DFT results

N$_6$W$_2$Y$_3$ (space group I4/mmm, No. 139) by DFT (r2SCAN) -> ρλ figure of merit along the worst transport axis 91.8 ×10⁻¹⁶ Ω m²
In$_2$Y$_3$Zn$_2$ (space group C2/m, No. 12) by DFT (r2SCAN) -> ρλ figure of merit along the worst transport axis 35.8 ×10⁻¹⁶ Ω m²
Nb6MoPt (space group I4/mmm) by DFT (r2SCAN) -> ρλ figure of merit along the worst transport axis 15.4 ×10⁻¹⁶ Ω m²
Hf4InC2Se (space group P-6m2) by DFT (r2SCAN) -> ρλ figure of merit along the worst transport axis 77.4 ×10⁻¹⁶ Ω m²
AlInO$_6$Ru (space group P$\bar{3}$1c, No. 163) by DFT (r2SCAN) -> ρλ figure of merit along the worst transport axis 51.9 ×10⁻¹⁶ Ω m², charge-current spin polarization P$_j$ 100 %
Ba$_3$Ga$_3$Mg (space group P6$_3$/mmc, No. 194) by DFT (r2SCAN) -> ρλ figure of merit along the worst transport axis 70.6 ×10⁻¹⁶ Ω m², charge-current spin polarization P$_j$ -21 %
Ca$_3$La$_3$S$_8$Y (space group R$\bar{3}$m, No. 166) by r2SCAN+rVV10 -> ρλ figure of merit along the worst transport axis 30.0 ×10⁻¹⁶ Ω m²
Ga$_9$Pd$_3$Sr (space group C2/m, No. 12) by DFT (r2SCAN) -> ρλ figure of merit along the worst transport axis 20.4 ×10⁻¹⁶ Ω m²
AlLa$_2$Ni$_4$Si$_3$ (space group P$\bar{4}$m2, No. 115) by DFT (r2SCAN) -> ρλ figure of merit along the worst transport axis 36.1 ×10⁻¹⁶ Ω m²
MoPt2GeSi2 (space group Pmc21) by DFT (r2SCAN) -> ρλ figure of merit along the worst transport axis 50.2 ×10⁻¹⁶ Ω m²
GaSr$_4$Zn$_2$ (space group R$\bar{3}$m, No. 166) by DFT (r2SCAN) -> ρλ figure of merit along the worst transport axis 33.4 ×10⁻¹⁶ Ω m²
ordered SnSb$_{0.8}$As$_{0.2}$ (space group I4/mmm, No. 139) by r2SCAN+rVV10 -> ρλ figure of merit along the worst transport axis 12.5 ×10⁻¹⁶ Ω m²
Ge$_3$Nb$_3$Sc$_2$ (space group Amm2, No. 38) by DFT (r2SCAN) -> ρλ figure of merit along the worst transport axis 57.9 ×10⁻¹⁶ Ω m²
TaIr2 (space group C2/m) by DFT (r2SCAN) -> ρλ figure of merit along the worst transport axis 22.1 ×10⁻¹⁶ Ω m²
Ba2MgAu3Ga4 (space group P-4m2) by DFT (r2SCAN) -> ρλ figure of merit along the worst transport axis 27.1 ×10⁻¹⁶ Ω m²
As$_3$PTe$_3$Y$_8$ (space group R$\bar{3}$m, No. 166) by r2SCAN+rVV10 -> ρλ figure of merit along the worst transport axis 50.7 ×10⁻¹⁶ Ω m²
Ca3Ag5Al6 (space group Pmmn) by DFT (r2SCAN) -> ρλ figure of merit along the worst transport axis 36.8 ×10⁻¹⁶ Ω m²
In$_5$Mg$_5$Sr$_2$ (space group Pmmm, No. 47) by DFT (r2SCAN) -> ρλ figure of merit along the worst transport axis 19.9 ×10⁻¹⁶ Ω m²
HfPd$_2$Zn (space group I4/mmm, No. 139) by DFT (r2SCAN) -> ρλ figure of merit along the worst transport axis 42.9 ×10⁻¹⁶ Ω m²
Al$_2$BaCu (space group Cmcm, No. 63) by DFT (r2SCAN) -> ρλ figure of merit along the worst transport axis 24.8 ×10⁻¹⁶ Ω m²
InNi$_2$Tm$_2$ (space group Cmmm, No. 65) by DFT (r2SCAN) -> ρλ figure of merit along the worst transport axis 30.4 ×10⁻¹⁶ Ω m²
Ca$_3$GeIn$_3$Pd$_2$ (space group P$\bar{6}$2m, No. 189) by DFT (r2SCAN) -> ρλ figure of merit along the worst transport axis 25.4 ×10⁻¹⁶ Ω m²
Al$_4$La$_3$Sn$_2$ (space group P$\bar{6}$2m, No. 189) by DFT (r2SCAN) -> ρλ figure of merit along the worst transport axis 120 ×10⁻¹⁶ Ω m²
Sc2TiNi2 (space group Immm) by DFT (r2SCAN) -> ρλ figure of merit along the worst transport axis 15.6 ×10⁻¹⁶ Ω m²